PET-OMat-S (machine-learned potential) gives the (100) face of Co₂LaGe₂ (No. 139) (4.0 Å thin film) an E_surf of 1.25 J/m2.

DFT (r2SCAN) predicts that the (010) face of Mo₂NbTi (No. 44) (6.7 Å thin film) has an E_surf of 2.66 J/m2.